{"compound": "P63mc AlN containing 3.0×10²¹ cm⁻³ of C_Al substitutional defects (6.25% of Al sites)", "system": "neutral dopants repeated periodically, r2SCAN lattice constants of the undoped host, site symmetry m (Cs), SOC neglected", "method": "LAK on r2SCAN geometries", "remark": "not checked against measurements", "computed average energy of the next-to-lowest majority-spin dopant-induced band in the gap, from the valence band edge [eV]": 2.95, "computed onset of the second-lowest majority-spin impurity band in the band gap above the VBM [eV]": 2.79, "computed upper edge of the second-lowest majority-spin in-gap impurity band relative to the VBM [eV]": 3.06, "filled fraction of the second-lowest in-gap impurity band (majority spin) [%]": 100, "C-projected weight of the second-lowest majority-spin impurity band within the bandgap [%]": 48, "projected weight on the carbon dopant's neighbours of the second-lowest majority-spin impurity band in the band gap [%]": 33}